When 1T-VTe₂ (P3̄m1, trigonal) ([11̄00]–[112̄0] shear strain: +6.75%) is calculated with DFT-r2SCAN, the mean density of states in a window of roughly ±0.2 eV centred on EF is 0.484 states/eV per atom, the average vF is 3.299 10⁵ m/s, the spin polarization near the Fermi level is 56.95 % and the max. atomic spin moment ms is 1.633 μ_B.
When intermetallic RuRh₂Ag (P3m1, trigonal) (cell parameters taken from RuCo₂Ag) is calculated with DFT-r2SCAN, the mean density of states in a window of roughly ±0.2 eV centred on EF is 1.164 states/eV per atom and the average vF is 3.474 10⁵ m/s.
When intermetallic ScHfAg₄ (P4/mmm, tetragonal) is calculated with PET-MAD-S 1.6 (machine-learned potential) (remark: without LO-TO splitting), the highest optical phonon frequency at Γ is 218 cm^-1.
We ran DFT-r2SCAN on intermetallic Nb₁₀SnPb (C2/m, monoclinic) (under uniaxial strain of -2.25% in the [100] direction) and found that its mean atomic volume is 18.6 Å³/atom.
We ran DFT-r2SCAN on intermetallic TaPt₂ (Cmcm, orthorhombic) ([001]–[100] shear strain: +1.5%) and found that its mean density of states in a window of roughly ±0.2 eV centred on EF is 0.356 states/eV per atom, its total energy per atom referenced to zero strain is 1.076 meV/atom and its shear stress is 1.467 GPa.
We ran DFT-r2SCAN on Pb₂HgSeTe₂ (Imm2, orthorhombic) and found that its E_f is -0.36 eV per atom.
We ran WC on Cd4PbS5 (R3m) (remark: doubtful: it includes the strain energy of another functional's geometry) and found that its E_f is -0.56 eV per atom.
We ran PBEsol+DMFT on intermetallic TiFe₄Au (F4̄3m, cubic) and found that its largest paramagnetic-state d-shell local moment at long times is 1.536 μ_B, its instantaneous d-shell moment (maximum over sites) is 2.252 μ_B and its QP mass enhancement is 3.662.
We ran SG4 on vanadium antimonide (VSb₂) (I4/mcm, tetragonal) and found that its mean density of states in a window of roughly ±0.2 eV centred on EF is 0.815 states/eV per atom.
When HgBr (I4/mmm) (on the lattice of HgCl) is calculated with M06-SX, the theoretical Eg^dir is 3.772 eV.
We ran DFT-r2SCAN on intermetallic MoRu₄Co (R3, rhombohedral) and found that its E_f is 0.08 eV per atom.
We ran r2SCAN+SOC on titanium gallium germanide (Ti₂GaGe₃) (Amm2, orthorhombic) (+0.8% biaxial strain parallel to (001)) and found that its mean atomic volume is 16.0 Å³/atom.